Calculated properties

clean Mo(110) surface, reaction MoO2Cl2 → MoO2Cl* + Cl* at a full inhibitor layer of benzenethiol (bound by PhSH → C6H5S* + ½ H2; 2.0 per nm²), less one molecule per cell,, 1.54 nm² supercell
functional: rev-vdW-DF2//r2SCAN+rVV10
remark: not checked against measurements
reaction energy before product desorption, relative to the separated reactants: -5.13 eV

amorphous HfO2 with 6.7 OH per nm², carrying the product of O-H* + CoCp2 → O-Co(C5H5)* + CpH, reaction Co(C5H5)* + H2 → CoH(C5H5)* + H* (with that H on an atom that held the fragment), 1.19 nm² cell
functional: ωB97M-V//r2SCAN+rVV10
remark: not checked against measurements; one patch of a glass that a learned potential made; the precursor's own reaction is doubtful; the reference surface relaxed to a lower form
barrier height measured from the adsorbed state: 0.95 eV
transition-state energy relative to the separated reactants: 0.86 eV
reaction energy from the separated reactants to the adsorbed products, with the surface annealed: 0.31 eV

clean Cu(111) surface, (cyclopentadienyl)trimethoxohafnium adsorbed on a full inhibitor layer of acetylacetone (enol) (bound by Hacac → C5H7O2* + ½ H2; 2.7 per nm²), supercell area 1.48 nm², p<sub>gas</sub> = 10 Pa
functional: transition-state theory on optB88-vdW//r2SCAN+rVV10
remark: not checked against measurements; the inhibitors move aside, over an unknown barrier; with estimated vibrations
log10 of the equilibrium fractional coverage by the intact molecule at 250 °C, ignoring reactions: -7.4

amorphous Al<sub>2</sub>O<sub>3</sub> surface with an OH density of 7.2 nm⁻², reaction MoCl5 → MoCl4* + Cl* at a full inhibitor layer of 1,2-ethanedithiol (bound by ethanedithiol + OH* → C2H5S2* + H2O; 2.7 per nm²), 1.11 nm² supercell
functional: HSE06-D3(BJ)//r2SCAN+rVV10
remark: not checked against measurements; one patch of a glass that a learned potential made; the slab has a lower form
reaction energy before product desorption, relative to the separated reactants: -0.51 eV

OH-covered wurtzite CoO(0001) (5.7 bridging OH/nm²) as a model for the native oxide on Co, reaction O-H* + HfCp(NMe2)3 → O-Hf(NMe2)3* + CpH (HfCp(NMe2)3 = (cyclopentadienyl)tris(dimethylamido)hafnium), supercell area 1.40 nm², p<sub>gas</sub> = 10 Pa
functional: transition-state theory on r2SCAN+rVV10
remark: this method missed its lab check on sticking probabilities; a higher saddle may lie on the way; a lower path may exist; includes a rearrangement of the surface; with estimated vibrations
log10(r<sub>net</sub> / s⁻¹) per site at 150 °C, competing reactions neglected: 0.7
log10(r<sub>net</sub> / s⁻¹) per site at 250 °C, competing reactions neglected: 0.8
log10(r<sub>net</sub> / s⁻¹) per site at 350 °C, competing reactions neglected: -0.4
log10(r<sub>net</sub> / s⁻¹) per site at 450 °C, competing reactions neglected: -1.2

clean W(110) surface, (tert-butylimido)tris(dimethylamido)tantalum adsorbed on a full inhibitor layer of butanethiol (bound by BuSH → C4H9S* + ½ H2; 6.1 per nm²), less one molecule per cell,, supercell area 1.48 nm², p<sub>gas</sub> = 10 Pa
functional: transition-state theory on rev-vdW-DF2//r2SCAN+rVV10
remark: not checked against measurements; the reference layer relaxed to a lower form; with estimated vibrations
log10 of the equilibrium fractional coverage by the intact molecule at 250 °C, ignoring reactions: -10.8

amorphous SiO<sub>2</sub> surface with an OH density of 4.1 nm⁻², reaction [C7H5O2]* + HfCl4 → Cl* + [C7H5O2]HfCl3 at a full inhibitor layer of benzoic acid (bound by PhCOOH + OH* → C7H5O2* + H2O; 3.4 per nm²), 1.45 nm² supercell
functional: ωB97M-V//r2SCAN+rVV10
remark: not checked against measurements; one patch of a glass that a learned potential made; the slab has a lower form
reaction energy before product desorption, relative to the separated reactants: -0.52 eV
reaction energy from the separated reactants to the separated products: 0.42 eV

clean Rh(111) surface, reaction Ru(EtCp)2 → C14H17Ru* + H* (by C-H scission; Ru(EtCp)2 = bis(ethylcyclopentadienyl)ruthenium) at a full inhibitor layer of butanethiol (bound by BuSH → C4H9S* + ½ H2; 7.0 per nm²), supercell area 0.99 nm², p<sub>gas</sub> = 10 Pa
functional: transition-state theory on optB88-vdW//r2SCAN+rVV10
remark: not checked against measurements; a surface atom is drawn up, over an unknown barrier; from a constrained structure, not a true saddle; its electronic state is in doubt; r2SCAN+rVV10's magnetism here may be an artefact; the final products' energy is unknown; with estimated vibrations
log10(r<sub>net</sub> / s⁻¹) per site at 150 °C, competing reactions neglected: -52.5
log10(r<sub>net</sub> / s⁻¹) per site at 250 °C, competing reactions neglected: -42.7
log10(r<sub>net</sub> / s⁻¹) per site at 350 °C, competing reactions neglected: -36.0